Simulation summary

Within DFT-r2SCAN, Ca5CrN5 (C2/m) is found to have a mean net atomic charge of Ca from Bader analysis of 1.42 e, a mean net atomic charge of Cr from Bader analysis of 1.71 e and a mean net atomic charge of N from Bader analysis of -1.68 e.

the Au-In-Sn compound AuIn₈Sn₂ (C2/m, no. 12) was studied in DFT-r2SCAN, where its mean net atomic charge of Au from Bader analysis equals -0.92 e, its mean net atomic charge of In from Bader analysis equals 0.17 e and its mean net atomic charge of Sn from Bader analysis equals -0.23 e.